First-principles data

We ran PET-OMat-S (machine-learned potential) on monoclinic Ga4In2N4SbP (Cm, monoclinic) and found that its bulk modulus is 89 GPa.